Calculated properties

At the DFT-PBE level, a (11-20)-oriented surface of ZrTaN2 [P-6m2] (d_slab = 4.6 Å) shows a density of states within about 0.2 eV of the Fermi level of 0.793 states/eV per atom. According to DFT-PBEsol, a (10-10)-oriented surface of RhCo [R-3m] (d_slab = 5.3 Å) has a density of states within about 0.2 eV of the Fermi level of 1.614 states/eV per atom, a spin polarisation near the Fermi level of -36.25 % and a largest spin moment on one atom of 2.038 μB. At the DFT (r2SCAN) level, a (001)-oriented surface of IrGe [Pnma] (d_slab = 6.3 Å) (remark: doubtful: the average over energy may be far from the value at the Fermi level itself, and can even change the other way) shows a density of states within about 0.2 eV of the Fermi level of 0.426 states/eV per atom. According to MS2, a (001)-oriented surface of RhSi (rhodium monosilicide) [P2_1/c] (d_slab = 10.2 Å) has a density of states within about 0.2 eV of the Fermi level of 0.296 states/eV per atom. According to DFT-PBE, a (10-10) thin film of LiAuSn (~8 Å thick) has a density of states within about 0.2 eV of the Fermi level of 0.311 states/eV per atom. According to DFT-PBE, a (001)-oriented surface of alpha-moly disilicide (d_slab = 3.9 Å) has a density of states within about 0.2 eV of the Fermi level of 1.133 states/eV per atom. According to DFT-PBEsol, a (0001)-oriented surface of hcp hafnium metal (d_slab = 7.6 Å) has a density of states within about 0.2 eV of the Fermi level of 1.795 states/eV per atom. According to DFT (r2SCAN), a (110)-oriented surface of RuFe2Ni [P4/mmm] (d_slab = 8.4 Å) (remark: doubtful: the cells may differ in a second way, such as a distortion that only some of them made, so their differences needn't come from the stated change) has a density of states within about 0.2 eV of the Fermi level of 0.988 states/eV per atom, a spin polarisation near the Fermi level of 1.54 % and a largest spin moment on one atom of 3.146 μB. At the DFT (LDA) level, a (10-10)-oriented surface of HfN (hafnium mononitride) [P6_3/mmc] (d_slab = 8.1 Å) shows a density of states within about 0.2 eV of the Fermi level of 0.330 states/eV per atom. At the WC level, a (111)-oriented surface of L12 Ni3Ga (d_slab = 4.1 Å) shows a density of states within about 0.2 eV of the Fermi level of 1.242 states/eV per atom, a spin polarisation near the Fermi level of -58.99 % and a largest spin moment on one atom of 0.406 μB. According to DFT-PBE, a (100)-oriented surface of Sr2CuO3 (distrontium copper trioxide) [Immm] (d_slab = 7.1 Å) has a density of states within about 0.2 eV of the Fermi level of 0.260 states/eV per atom. According to DFT-PBEsol, a (100)-oriented surface of RuFe2 [Fmmm] (d_slab = 5.7 Å) has a density of states within about 0.2 eV of the Fermi level of 1.171 states/eV per atom, a spin polarisation near the Fermi level of -2.40 % and a largest spin moment on one atom of 2.950 μB. According to DFT-PBE, the (001) surface of TaNb2C3 [I4/mmm] (13.4 Å film) has a density of states within about 0.2 eV of the Fermi level of 0.305 states/eV per atom. According to DFT-PBE, a (100)-oriented surface of NbNiAl2 [I-4m2] (d_slab = 5.7 Å) has a density of states within about 0.2 eV of the Fermi level of 0.753 states/eV per atom. At the DFT (LDA) level, a (110)-oriented surface of VTaC2 [P4/mmm] (d_slab = 6.5 Å) shows a density of states within about 0.2 eV of the Fermi level of 0.652 states/eV per atom. At the optB86b-vdW level, a (111)-oriented surface of fluorite-type cobalt disilicide [Fm-3m] (d_slab = 12.3 Å) shows a density of states within about 0.2 eV of the Fermi level of 0.521 states/eV per atom. At the DFT (r2SCAN) level, a (010)-oriented surface of Fe3CoPdNi [Cm] (d_slab = 5.4 Å) shows a density of states within about 0.2 eV of the Fermi level of 0.790 states/eV per atom, a spin polarisation near the Fermi level of -68.50 % and a largest spin moment on one atom of 3.197 μB. According to DFT-PBEsol, a (10-10)-oriented surface of AlCu [R-3m] (d_slab = 5.6 Å) has a density of states within about 0.2 eV of the Fermi level of 0.372 states/eV per atom. According to DFT-PBE, a (010)-oriented surface of W3Ge2Si4 [Fmm2] (d_slab = 20.8 Å) has a density of states within about 0.2 eV of the Fermi level of 0.429 states/eV per atom. According to DFT (LDA), a (110)-oriented surface of AuSn3 [P4/mmm] (d_slab = 4.2 Å) (remark: doubtful) has a density of states within about 0.2 eV of the Fermi level of 0.672 states/eV per atom. According to DFT-PBE, a (10-10) thin film of PtCuSn2 (thickness of about 11 Å, with substitution of the outermost Sn by Pb) has a density of states within about 0.2 eV of the Fermi level of 0.461 states/eV per atom. According to DFT-PBEsol, a (0001)-oriented surface of Fe3Ni2 [R-3m] (d_slab = 8.1 Å) has a density of states within about 0.2 eV of the Fermi level of 1.285 states/eV per atom, a spin polarisation near the Fermi level of -72.58 % and a largest spin moment on one atom of 3.000 μB. At the DFT (LDA) level, a (110)-oriented surface of TiTaNbC3 [I4mm] (d_slab = 4.4 Å) shows a density of states within about 0.2 eV of the Fermi level of 0.401 states/eV per atom. According to DFT-PBE, a (10-10) thin film of YAuSn (thickness of about 8 Å, with substitution of the outermost Sn by Ga) has a density of states within about 0.2 eV of the Fermi level of 0.569 states/eV per atom.